Calculated properties

formula & system & method & result & observed \\
\hline
tetragonal lead titanate & -2.4% biaxial strain in the (001) plane, other dimensions held & hybrid DFT (HSE06) & computed E$_g$ (direct) 3.776 eV & - \\
rock-salt titanium nitride & +1% biaxial strain in the (110) plane, other dimensions held & DFT-PBE & electronic density of states near the Fermi level (within about 0.2 eV) 0.444 states/eV per atom; ⟨v$_F$⟩ 6.731 10⁵ m/s; isotropically averaged Drude plasma energy 7.468 eV; bulk resistivity × MFP, directional mean 6.201 10⁻¹⁶ Ω m²; E$_{strain}$ 3.648 meV atom⁻¹; mean in-plane stress σ$_∥$ (positive = tensile) 6.455 GPa & unstrained TiN (Fm-3m): plasma energy 7 eV \\